Q: What does r2SCAN on HSE06 geometries give for a silicon interstitial in beta-Si3N4 (charge -3, spin 1/2, about C3h symmetry, nucleus: N with 3 Si at 1.73 to 1.82 Å, 2.73 Å from the atom with the most spin, mean of 3 alike)?
A: The quadrupole coupling eQVzz/h of ¹⁴N is -2.43 MHz and the net spin on the atom (in its Voronoi cell) is 0.006 electrons.

Task: estimate the PBE0-D3(BJ) result for gaseous Al(SH)3.
Answer: Al-S distance (centre to ligand) 2.176 Å, intrinsic atomic orbital charge on the central Al 0.78 e and Bader charge on the central Al 2.27 e

Task: estimate the r2SCAN+rVV10 result for one NH3 molecule in densified form of amorphous SiO2 (at one cell's lowest site, centred 1.84 Å from the nearest atom of the undisturbed glass, closest contact H to O 1.84 Å, at rest) (remark: the glass is a bond-switching model).
Answer: harmonic wavenumber of the guest with the glass held still (highest mode) 3490 cm-1, harmonic wavenumber of the guest with the glass held still (2nd highest mode) 3400 cm-1, harmonic wavenumber of the guest with the glass held still (3rd highest mode) 3330 cm-1, harmonic wavenumber of the guest with the glass held still (4th highest mode) 1650 cm-1, harmonic wavenumber of the guest with the glass held still (5th highest mode) 1610 cm-1 and harmonic wavenumber of the guest with the glass held still (6th highest mode) 1350 cm-1

Q: What does rev-vdW-DF2 give for atomic nitrogen adsorbed on ruthenium (0001) with nitrogen preadsorbed at 5.9 atoms/nm² (1.02 nm² cell)?
A: The shortest bond from adsorbate N to surface Ru is 1.86 Å.

Task: estimate the HSE result for an aluminum-on-titanium substitution in rutile TiO2 (charge +1, spin 1, about Cs symmetry, nucleus: O with 1 Al at 1.95 Å and 2 Ti at 2.15 Å, with the most spin, mean of 2 alike).
Answer: net p spin on the atom (in its PAW sphere) 0.701 electrons

Task: estimate the r²SCAN result for wurtzite-type Al0.75Sc0.25N with calcium substituted on 4.17% and silicon on 4.17% of the cation sites (stress-free, one quasi-random Al32Sc12Si2Ca2N48 cell) (remark: the same calculation in r2SCAN+rVV10 missed its lab check).
Answer: electromechanical coupling kt² 14.1 %

Q: What does scalar-relativistic CCSD(T) give for an isolated pair of neutral B and Xe atoms (lowest electronic state found, head-on collision, by centre-of-mass energy) (remark: not checked against measurements)?
A: The distance of closest approach (at 3000 eV) is 0.2593 Å.

Q: What does optB88-vdW//rev-vdW-DF2 give for the dissociation of adsorbed CH3CH2CHC into adsorbed CH3CHCHC and H on Ir(111) (remark: the same calculation in rev-vdW-DF2 missed its lab check)?
A: The activation barrier from the adsorbed reactant is 0.86 eV.

Q: What does RPBE//rev-vdW-DF2 give for the reaction Rh(cyclo[C(CH2)CHCHCHCH])* → Rh* + cyclo[C(CH2)CHCHCHCH]* on Rh(211) (remark: this method puts whole depositions too far uphill)?
A: The reaction energy (each species adsorbed separately) is 0.22 eV.

Q: What does rev-vdW-DF2 on r2SCAN+rVV10 geometries give for one NO molecule in amorphous silicon oxyfluoride (SiOF) whose F atomic fraction is 7% (represented by Si36F8O68) (at one cell's bottleneck, in a ring of 11 Si and 11 O atoms, centred 2.02 Å from the nearest atom of the undisturbed glass, closest contact O to F 2.61 Å) (remark: not checked against measurements; the glass is a bond-switching model; the search can miss sites where the gas takes an electron or reacts)?
A: The barrier to permeation (highest point of the easiest path through the glass, relative to the free gas) is 0.42 eV and the barrier to diffusion (highest point of the easiest path through the glass, relative to the lowest site) is 0.69 eV.

Q: What does PBE0-D3(BJ)//ωB97X-D3(BJ) give for the electron-induced heterolytic cleavage GaCl2(PH3) → GaCl(PH3)⁺ + Cl⁻ in the gas phase (remark: not checked against measurements)?
A: The thermochemical threshold energy at 0 K is 7.08 eV.

Q: What does r²SCAN give for a substitutional tungsten atom in cubic Au in Fm-3m (remark: it's magnetic in only some functionals)?
A: The relaxation volume (216-site supercell) is -1.3 Å³, the distance from the defect atom to the nearest Au atom is 2.87 Å, the Bader charge of the W defect atom is 1.17 e and the local magnetic moment of the W defect atom along the cell's is 1.42 μB.